formula & symmetry & case & functional & remark & result \\
\hline
amorphous InGaZnO4 of low density (4.75 g/cm³) & - & Zn atom (neighbours O at 1.92, 1.92, 1.99 and 2.08 Å; nearest metal Ga at 3.04 Å; 3.24 Å from the defect) at interstitial H (charge 0; as H on metal; nearest metals Zn at 1.6 Å, In at 2.1 Å, Zn at 3.2 Å, In at 3.5 Å and Ga at 3.6 Å) & r²SCAN & a learned potential made the glass; the structure isn't a minimum in HSE06; the isotropic part lacks core polarization; this form is never the stable one in HSE06 & A$_{iso}$(⁶⁷Zn) -7.0 MHz; ⁶⁷Zn HFC tensor principal value of least magnitude -5.1 MHz; intermediate-magnitude ⁶⁷Zn A-tensor principal component -6.2 MHz; ⁶⁷Zn HFC tensor principal value of greatest magnitude -9.9 MHz \\
the gas-phase dissociative ionization e⁻ + GeMe3(OH) → GeMe3⁺ + OH + 2 e⁻ & - & - & CCSD(T)//ωB97X-D3(BJ) & not checked against measurements & E$_{th}$ (thermochemical, 0 K) 10.97 eV \\
dissociative electron attachment to gas-phase NbF$_{3}$Cl$_{2}$ yielding F⁻ and NbF$_{2}$Cl$_{2}$ & - & - & ωB97M-V//ωB97X-D3(BJ) & not checked against measurements & E$_{th}$ (thermochemical, 0 K) 1.44 eV \\
an O vacancy near the interface of amorphous SiO2 on amorphous InGaZnO4 & - & 0.3 Å into the amorphous SiO2 from interface 1, at a site bonded to 1 In + 1 Si + 1 Zn & HSE & one site in one model & integrated spin density in charge state +2 0.00 Bohr magnetons; minimum cross-vacancy Zn-In distance, q = +2 3.34 Å \\
monoclinic (P21/c) ZrO2 with Sr on 3.12% of the cation sites and compensating vacancies on 1.56% of the O sites & - & stress-free, one quasi-random Zr31SrO63 cell & r2SCAN+rVV10 & - & mean Z* of Sr 2.68 e; mean Z* of Zr 5.27 e; mean Z* of O -2.64 e \\
amorphous indium gallium zinc oxide with an atomic ratio of In:Ga:Zn = 1:3:6 & - & O atom (neighbours Ga at 1.85 Å (which has 4 O), Zn at 1.90 Å (4 O), Ga at 1.90 Å (4 O)), defect-free, melt-quenched sample 4, broadened by 1 eV, energy scale aligned to the experimental peak of ZnO & LAK with a full core hole on r2SCAN geometries & not checked against measurements; a learned potential made the glass & σ$_{peak}$ (O K-edge absorption, 1st of 3 peaks) 0.91 Mb; X-ray absorption cross-section σ at the 2nd of 3 O K-edge peaks 1.08 Mb; oxygen K-edge X-ray absorption cross section at peak 3 of 3 0.78 Mb \\
methyl-terminated amorphous SiO$_{2}$ with residual OH (2.8 Si-CH$_{3}$ and 1.4 OH per nm²), a model of SiOCH & - & WF6 adsorbed, A = 1.45 nm² per cell & r2SCAN+rVV10 & one patch of a glass that a learned potential made; the slab may have a lower form & adsorption-induced change in cell dipole moment, positive with the positive end outward -0.05 e Å; ZPVE contribution to the adsorption energy 0.02 eV; adsorption entropy from harmonic vibrational frequencies at 250 °C and 1 bar -147 J/(mol K) \\
ScSi & Cmcm & scandium-on-silicon-site plus silicon monovacancy pair & r²SCAN & not checked against measurements; uses lower magnetic states in which it wasn't relaxed & migration volume for diffusion along [100] 16.3 Å^3; attempt frequency for hops along the a axis (Vineyard theory) 8.1 THz; imaginary mode frequency at the transition state (absolute value), hop along a 2.6 THz \\
HexSH adsorbed on hydroxylated monoclinic ZrO2(-111), with 4.5 bridging OH per nm² & - & coverage 0.75 per nm², intact & r2SCAN+rVV10 & at best metastable, as a reacted form is lower in r2SCAN+rVV10 & shortest S_ads–Zr_surf bond distance 2.91 Å; shortest hydrogen bond donated by the adsorbate's S-H group, H···O distance 2.26 Å \\
ZnSe & F-43m & antiphase boundary on (110), after sliding sideways from the ideal structure, under 2% compressive biaxial strain in the plane, repeated every 30 Å & HSE06 on r2SCAN geometries & not checked against measurements & computed band gap reduction 1.187 eV; VBM shift relative to the perfect crystal 0.665 eV; CBM shift relative to the perfect crystal -0.522 eV; computed band gap of the unfaulted crystal 2.420 eV \\
bare Mo(110) versus amorphous Si3N4 with 4.3 NH2 and 4.3 NH per nm² & - & initial uptake of Mo(CO)6 after the inhibitor benzotriazole (100 Pa; a full layer wherever it stays), precursor at 10 Pa & transition-state theory on optB88-vdW//r2SCAN+rVV10 (no better than guessing on published processes) & r2SCAN+rVV10 missed its lab check on sticking probabilities; first steps on ideal surfaces, not a film's selectivity; one patch of a glass that a learned potential made; the slab has a lower form; this approach missed its lab check on selectivity; uptake on Mo(110) is rough & log10[uptake rate on Mo(110) / uptake rate on Si$_{3}$N$_{4}$] at 150 °C 16.1 \\
free-standing wz-GaN(11$\bar{2}$0) (bulk space group P6_3mc, thickness of 10 cation layers) & - & relaxed in-plane lattice parameters, as-cut surface areas, clean surfaces & LDA on r2SCAN+rVV10 geometries & not checked against measurements & surface energy per unit area (mean of both faces) 2.05 J/m²; energy referenced to the bulk hexagonal wurtzite (P63mc) crystal 366.8 meV per cation; magnitude of the vacuum-level offset between the two faces 0.00 eV \\
MoO$_{2}$Br$_{2}$* dissociation to MoOBr$_{2}$* + O* on O/Mo(110) with an initial coverage of 10.7 O atoms/nm² & - & in-plane cell area 1.12 nm² & harmonic transition-state theory on optB88-vdW//rev-vdW-DF2 & the same calculation in rev-vdW-DF2 missed its lab check on clean surfaces' barriers; the layer has a lower arrangement that the search missed; the saddle has no imaginary mode on a rigid slab; the layer rearranges into a higher form than its reference, and a lower one may exist; an earlier saddle may be higher; may be too fast, as any rise to the separated fragments isn't counted & log₁₀ of the reaction probability per gas-surface collision at 300 °C, without blocking by the layer 0.0 \\
L12 Al3Lu(111) roughened by 0.5 monolayer of its own atoms on random lattice sites & - & ensemble average over 2 supercells, each 120 Å² in surface area & r²SCAN & not checked against measurements & fraction of reflected electrons with conserved in-plane wavevector 0.40; R$_{inter}$ (fraction of electrons reflected into another band) 0.40 \\
O interstitial in an amorphous In-Zn mixed oxide (In:Zn = 1:3 by moles of metal) & - & at a site where it rests at charge 0 as a peroxide ion, with O bonded to Zn at 1.98 Å, In at 2.13 Å, and O bonded to Zn at 1.95 Å, Zn at 2.16 Å, Zn at 2.19 Å, Fermi level at the conduction band minimum, against ½O2 & r²SCAN & a learned potential made the glass; not checked against measurements, and a related check on crystals missed; one site in one model & formation energy at charge 0 0.74 eV; formation energy at charge -2 -0.52 eV \\
dissociation step Ti(CH$_{3}$)Cl$_{3}$(a) → TiCl$_{3}$(a) + CH$_{3}$(a) on the Si-terminated C49-TiSi$_{2}$(021) slab (bulk cell with a < c < b) & - & - & RPBE//rev-vdW-DF2 & DFT didn't follow the whole path & transition-state level on the energy profile, with the gas-phase reactant as zero 1.23 eV \\
Al$_{3}$Y & P6$_{3}$/mmc & 0.2 atomic percent excess yttrium & r2SCAN + transition-state theory with r2SCAN vibrations & this method missed its lab check on diffusion in compounds; a lower path may exist & E$_{a}$ of Y net-transport diffusivity (not tracer) at 300 °C, ⊥ c 2.55 eV; log10 of the mass-transport (not tracer) diffusion coefficient of Y in cm²/s at 100 °C in the basal plane -37.2; log10 of the mass-transport (not tracer) diffusion coefficient of Y in cm²/s at 300 °C in the basal plane -25.2; log10 of the mass-transport (not tracer) diffusion coefficient of Y in cm²/s at 400 °C in the basal plane -21.9; frequency factor D$_{0}$ for net yttrium transport perpendicular to the c axis (not tracer diffusion) 0.002 cm²/s; activation volume for net-transport (non-tracer) diffusion of Y in the basal plane 0.49 atomic volumes \\
clean Si(001)-2x1 & - & reaction BH3(g) → BH2* + H* (dissociative adsorption) at facing atoms of two dimer rows (bare Si and bare Si), A = 2.36 nm² per surface cell & rev-vdW-DF2//r2SCAN+rVV10 & not checked against measurements; the path was followed in a higher electronic state & E(product) − E(separated reactants) -2.18 eV \\
pair of neutral Xe and Pb atoms in vacuum & - & best candidate found for the electronic ground state & scalar-relativistic r2SCAN & - & HOMO eigenvalue at an interatomic distance of 0.4 Å -4.89 eV; HOMO eigenvalue at an interatomic distance of 0.45 Å -4.96 eV; HOMO eigenvalue at an interatomic distance of 0.5 Å -4.77 eV; HOMO eigenvalue at an interatomic distance of 0.6 Å -5.12 eV; HOMO eigenvalue at an interatomic distance of 0.7 Å -2.24 eV; HOMO eigenvalue at an interatomic distance of 0.8 Å -3.29 eV \\
4H-SiC(0001):H (1 H per top Si) & - & etch step (*C)3SiH + H2O(g) → (*C)3Si(OH) + H2(g) (H2O replacing H), simulation cell of 0.98 nm² & HSE06-D3(BJ)//r2SCAN+rVV10 & on the hexagonally stacked one of this polytype's two terraces & E$_{LUMO}$ − E$_{vac}$ of the slab (after the step, any gaseous product desorbed) -3.00 eV \\
the reactant complex of the gas-phase protolysis CuCl + HN(CH3)2 → Cu(N(CH3)2) + HCl & - & singlet & PBE0-D3(BJ)//ωB97X-D3(BJ) & not checked against measurements & enthalpy relative to the separated reactants at 298 K -171.2 kJ mol⁻¹ \\
a single Ru adatom on Rh(111) under 1.5% of biaxial tension & - & - & transition-state theory on r2SCAN+rVV10 with PBEsol's prefactor & not checked against measurements; functionals disagree on its spin; the slab's magnetism may be an artefact; only a scale, as the barrier is under 3 kT & rate constant k$_{hop}$(400 °C) per path, easiest direction 2.3e+11 s⁻¹ \\
Ir/Cu(111) (single adatom, B step, triangular microfacet) & - & - & transition-state theory on PBEsol with r2SCAN+rVV10's prefactor & the same calculation in r2SCAN+rVV10 missed its lab check on barriers; the adatom is metastable, as it's lower once it enters or rearranges the surface; only a scale, as the barrier is under 3 kT & intralayer hop rate per path on the terrace, 250 °C 1.2e+11 s⁻¹; intralayer hop rate per path on the terrace, 400 °C 2.3e+11 s⁻¹ \\
saddle point for the gas-phase SiH(CH$_{3}$)$_{3}$ + HCOOH → SiH(CH$_{3}$)$_{2}$(OCHO) + CH$_{4}$ protonolysis reaction & - & on the S = 0 spin surface & ωB97X-D3(BJ) & - & r_H–C (forming bond) 1.33 Å; H–C Mayer bond order (forming bond) 0.47 \\
Y-doped polar orthorhombic ZrO$_{2}$ (Pca2₁) with Y on 6.25% of cation sites and charge-compensating vacancies on 1.56% of O sites & - & (001)-oriented film at 0% biaxial strain, single Zr$_{30}$Y$_{2}$O$_{63}$ special quasirandom structure & r2SCAN+rVV10 & - & V per cation 34.26 Å^3; average anion off-centring along the polar direction, relative to the fluorite sites 0.269 Å; mean biaxial stress (tension positive) 0.0 GPa \\
clean NiSi(010) (Pnma setting, b the shortest axis) & - & reacted CF3COOH (split into OH (on Si) and C2F3O (on Ni and Si)), surface coverage 0.89 nm⁻² & r2SCAN on r2SCAN+rVV10 geometries & the thin slab distorts; the surface is metastable, as it has a lower form; other products may be lower & post-adsorption work function φ 5.37 eV \\
fcc Ir/fcc Al (111) interface & - & bottom-up layer order, up to 1.9% applied strain, close-packed rows parallel & PBEsol with spin–orbit coupling + Landauer transport & the same calculation in r2SCAN missed its lab check; an idealized interface & specific resistance 0.842 fΩ m²; average probability that an electron coming from the lower Ir is reflected 61.0 %; average reflection probability R for electrons incident from the upper Al side 54.7 %; ballistic Landauer conductance per unit area 0.6873 ×10¹⁵ S/m² \\
Si dangling orbital (•Si≡Ge2Si) in the near-interface region of HfO$_{2}$/SiO$_{2}$ on (001)-oriented Si$_{0.75}$Ge$_{0.25}$ strained to the Si lattice & - & 0.6 Å into the Si0.75Ge0.25 from interface 4, the lower (001) face of Si0.75Ge0.25 against SiO2, total charge 0, reaction: Si• + NH3 → Si-NH2 + H & HSE06 + transition-state theory with a kT/h prefactor & one path at one site in one model; the bonds that change differ from those named; the released atom ends up bonded, not free; not checked against measurements & log10 k$_{f}$ (k$_{f}$ in s⁻¹, ZPE-corrected) at 125 °C -1.3; log10 k$_{f}$ (k$_{f}$ in s⁻¹, ZPE-corrected) at 400 °C 4.7; zero-point-corrected log10 of the reverse reaction rate in s⁻¹ at 125 °C 7.4; zero-point-corrected log10 of the reverse reaction rate in s⁻¹ at 400 °C 9.9 \\
gaseous P(SiH3)3 & - & name: tris(silyl)phosphine & r2SCAN-D4//ωB97X-D3(BJ) & not checked against measurements & VIE 9.25 eV; adiabatic IE 8.09 eV \\
the transition state of the gas-phase ligand exchange SiCl4 + AlH3 → SiHCl3 + AlH2Cl & - & singlet path, step 1 of 2 & ωB97X-D3(BJ) & - & r_Si–Cl (bond cleaved in the reaction) 2.11 Å; Mayer bond order (MBO) of the Si–Cl bond cleaved during the reaction 0.95; r_Al–H (bond cleaved in the reaction) 1.61 Å; Mayer bond order (MBO) of the Al–H bond cleaved during the reaction 0.70; Si-H bond distance (bond that forms during the reaction) 2.10 Å; bond order (Mayer) of the Si–H bond formed on going from reactants to products 0.23 \\
slab model of the tetragonal Hf$_{0.5}$Zr$_{0.5}$O$_{2}$ (112) surface (P42/nmc, free-standing, 12 cation layers) & - & indices defined for lattice constants 3.6, 3.6, 5.2 Å, hafnium and zirconium occupying alternate planes, nothing adsorbed & PBEsol on r2SCAN+rVV10 geometries & not checked against measurements; it may have no barrier to the lower form; only metastable & surface energy per unit area (mean of both faces) 1.58 J/m²; ΔE vs. bulk monoclinic (P21/c) 407.3 meV per cation; magnitude of the vacuum-level offset between the two faces 0.00 eV \\
amorphous In-Ga-Zn oxide (In:Ga:Zn = 10:1:1) & - & O atom (bonded to 3 In; 3.24 Å from the defect) at interstitial H (charge -1; as H on metal; nearest metals Zn at 1.8 Å, In at 2.0 Å, In at 2.1 Å, Zn at 3.2 Å and In at 3.3 Å) & r²SCAN & such values missed their lab check; a learned potential made the glass; usually not the lowest form at this charge & ¹⁷O NMR quadrupolar coupling parameter C_Q 5.73 MHz; electric field gradient asymmetry parameter 0.23 \\